With r2SCAN+rVV10, we obtain for imidazole adsorbed on W(110), with half a layer of O in threefold hollows (2×1) (coverage 0.88 per nm², intact) (remark: at best metastable, as a reacted form is lower in r2SCAN+rVV10) a shortest bond from adsorbate N to surface W of 2.25 Å and a largest adsorption-induced change in C-N bond length of -0.019 Å.